First-principles data

| formula | symmetry | case | theory | computed E_gap [eV] |
|---|---|---|---|---|
| Ga₈NAs₄Sb₃ | R3m | - | vdW-DF3-opt2 | 0.00 |
| HfSn₂S₆ | C2/m | with the lattice vectors of HfSn₂Se₆ | HSE06+D3(BJ) | 1.57 |